Simulation summary

Task: estimate the MACE-MPA-0 (machine-learned potential) result for rhombohedral CoNi3Pd4 (R3m, no. 160).
Answer: lowest zone-center optical phonon frequency (negative if imaginary) 46.46 cm^-1

Q: What does DFT (PBEsol) give for trigonal Fe2Si (diiron silicide) (P-3m1, no. 164) (+0.8% uniaxial strain along [0001])?
A: The DOS near EF (about ±0.2 eV) is 0.594 states/eV per atom, the spin polarisation near the Fermi level is 51.46 %, the max. atomic spin moment ms is 2.527 μB, the E_MCA (positive: easy axis, negative: easy plane) is -0.037 meV atom⁻¹, the MAE density (easy axis if positive) is -0.568 MJ/m³ and the orbital magnetic moment of the most magnetic element is 0.015 μB.

Task: estimate the MGGAC result for rhombohedral NiCo3Ge3Si (R3, no. 146).
Answer: DOS near EF (about ±0.2 eV) 0.406 states/eV per atom

Task: estimate the DFT (r2SCAN) result for trigonal CaHfN2O8 (P-3, no. 147) (on the lattice of SrHfN2O8) (remark: doubtful).
Answer: me* 3.27 m_e

Q: What does hybrid DFT (HSE06) give for Y3Li4Ge4 (Immm) (on the lattice of Y3Cu4Ge4)?
A: The theoretical bandgap energy is 0.00 eV.

Q: What does DFT (r2SCAN) give for tetragonal Cd3LaZr2 (P4/mmm, no. 123)?
A: The volumetric mass density is 7.767 g/cm^3, the mean nearest-neighbour distance is 3.117 Å, the lattice parameter a is 3.238 Å, the c lattice constant is 13.43 Å and the average distance from the Cd site to its 12 nearest neighbors is 3.216 Å.

Q: What does DFT (r2SCAN) give for orthorhombic Cs2PbSi (Cmcm, no. 63) (remark: doubtful: it includes the strain energy of another functional's geometry)?
A: The ΔHf is 0.07 eV/atom.

Q: What does optPBE-vdW give for HfZr2S5Te (P1) (+1% biaxial strain in the (001) plane) (remark: doubtful)?
A: The me* is 0.67 m_e.